Calculations on Ba on La's site in hexagonal La2O3 [P-3m1] with HSE06 (remark: r2SCAN misplaces the host's 4f levels; the host's gap may be too narrow; not checked against measurements) yield a (1-/1+) transition level above the valence band of 1.09 eV and a (1-/1+) transition level below the conduction band of 4.14 eV.
With r²SCAN+rVV10, we obtain for the reaction O-H* + AlMe3 → O-AlMe2* + CH4 (first ligand exchange) on β-Si3N4(0001) with 6.0 OH and 6.0 NH per nm² (1.50 nm² cell) (remark: one edge is a state of the slab's back) a calculated energy gap of the unreacted thin slab including surface states of 4.63 eV, a calculated HOMO–LUMO gap of the thin slab at the TS (including surface states) of 4.64 eV and a calculated energy gap of the reacted thin slab including surface states once any gaseous product has left of 4.63 eV.
With r2SCAN, we obtain for an O atom (bonded to 3 In; to 4 In without the defect; 1.77 Å from the defect) at an O vacancy (charge +2; the missing O was bonded to 2 In and 1 Ga; nearest metals Ga at 2.1 Å, In at 2.4 Å, In at 2.4 Å, Zn at 2.9 Å and In at 3.5 Å) in amorphous phase of In-Ga-Zn-O with 10:1:1 cation stoichiometry (remark: such values missed their lab check; a learned potential made the glass) a ¹⁷O quadrupole coupling constant (C_Q) of 4.18 MHz and an EFG asymmetry parameter η of 0.35.
Calculations on the gas-phase ion-pair formation e⁻ + Zr(vinyl)(NMe2)3 → Zr(NMe2)3⁺ + C2H3⁻ + e⁻ with PBE0-D3(BJ)//ωB97X-D3(BJ) (remark: not checked against measurements) yield a thermochemical threshold at 0 K of 8.07 eV.
Calculations on substitutional B on the C site near the SiO$_2$/4H-SiC(11$\bar{2}$0) interface (distance 2.2 Å from interface 1 into 4H-SiC) with r2SCAN (remark: one site in one model; a metastable level in HSE06; includes a wider rearrangement of the stack; the same calculation in HSE06 missed its lab check) yield a (+1/0) charge transition level above the VBM of 4H-SiC of 0.77 eV and a (0/-1) charge transition level above the VBM of 4H-SiC of 0.73 eV.
With optB88-vdW//rev-vdW-DF2, we obtain for H2 adsorbed on Rh(211) precovered with 2.2 (EtCp) per nm² (1.78 nm² cell) (remark: the same calculation in rev-vdW-DF2 missed its lab check on clean surfaces; it may split as it lands; the search may have missed a lower arrangement of the layer) an adsorption energy E$_{ads}$ (negative = bound) of -0.14 eV.
With HSE06, we obtain for W on In's site next to interstitial O in InGaZnO4 [P2/m] (with its cations ordered, on the In site with 6 O neighbours at a mean 2.19 Å, net spin 1 μB at charge +2 and 0 μB at charge +1, in a metastable form at charge +2) (remark: one charge is never the lowest (negative U); from an extrapolated curve; such values missed their lab check) a ΔE$_{rel}$ at q = +2, initial geometry q = +1 of 1.28 eV and a S (q = +2, from the q = +1 geometry) of 63.
With HSE06 on r²SCAN geometries, we obtain for a Ga atom (bonded to 5 O; 3.50 Å from the defect) at interstitial H (charge -1; as a hydroxyl; nearest metals Ga at 2.4 Å, Ga at 2.5 Å, In at 3.1 Å, Ga at 3.3 Å and Ga at 3.3 Å) in amorphous phase of In-Ga-Zn-O with 1:2:1 cation stoichiometry (remark: such values missed their lab check; a learned potential made the glass; metals trap two of the electrons, and in HSE06 such forms are almost never as stable as charge +1; includes a lasting rearrangement of the glass) a ⁷¹Ga NMR quadrupolar coupling parameter C_Q of -9.0 MHz.